Simulation summary

With B3LYP-D4/C-PCM with 12 explicit outer waters, we obtain for [Ta(H₂PO₄)₂(OH)₃(H₂O)] in aqueous solution (octahedral, singlet, ligand bound by 2 phosphoryl O, protonated at phosphoryl O ×4; ligand, in any protonation state: phosphate) an avg. d(Ta–O_phosphoryl) of 2.057 Å, a mean Ta–OH bond distance of 1.912 Å, a mean Ta–O(aqua) distance of 2.260 Å, a number of hydrogen bonds accepted from the solute by outer-shell water molecules of 6 and a number of hydrogen bonds accepted from outer-sphere water molecules of 7.